Computed values

compound & space group & method & remark & energy of formation [eV per atom] \\
\hline
F6 P1 Tl1 & #148 & r²SCAN & - & -2.65 \\
Al1 Ga2 P1 S3 & #8 & MACE-MPA-0 (machine-learned potential) & - & -0.72 \\
ordered In₀.₆Ga₀.₄P & #166 & PBEsol & - & -0.03 \\
Pt1 Si4 Ti2 Zr1 & #6 & AM05 & doubtful: it includes the strain energy of another functional's geometry & -0.68 \\
Co3 Fe3 Hf4 Mn2 & #12 & MACE-MPA-0 (machine-learned potential) & - & -0.35 \\
Cd1 Ge1 Rb4 Sn1 Zn1 & #8 & AM05 & doubtful: it includes the strain energy of another functional's geometry & -0.14 \\
Ag2 In2 S5 Zn1 & #8 & r²SCAN & - & -0.64 \\
calcium metatantalate & #12 & PBEsol & - & -3.06 \\
Ag1 Cu3 & #59 & PET-OMat-S (machine-learned potential) & - & 0.08 \\
Mg1 Nb2 & #139 & RPA@r²SCAN & - & 0.30 \\
Mo1 O12 Sc6 & #148 & r²SCAN & - & -3.51 \\
ZrCo5 & F-43m & r²SCAN & - & -0.14 \\
Ag1 Cl6 Mn1 Sn1 Tl1 & #146 & r²SCAN & - & -1.14 \\
Be1 Cu1 Ga1 Te3 & #9 & TPSS & doubtful: it includes the strain energy of another functional's geometry & -0.25 \\
MoSi2C3 & Cmc21 & PET-OMat-S (machine-learned potential) & - & 0.18 \\
Cu7 In1 & #225 & HSE06 & - & 0.00 \\
Nb2TiZr2N5 & R3m & PBEsol & - & -1.65 \\
Al3 Cd2 V1 Zn1 & #12 & PBEsol & - & 0.00 \\
wurtzite-stannite Ag₂HgSnSe₄ & - & SevenNet-0 (machine-learned potential) & - & -0.26 \\
barium bismuth niobate & #139 & vdW-DF & doubtful: it includes the strain energy of another functional's geometry & -2.50 \\
Ga1 Sr6 Zn1 & #65 & r²SCAN & - & -0.16 \\
Ca2 P3 Pt7 Sc1 & #119 & PBEsol & - & -1.08 \\
Mg1 N2 Ti1 & #62 & PBEsol & - & -1.43 \\
Cr1 O3 Si1 & #51 & rev-vdW-DF2 & not the ground state & -2.28 \\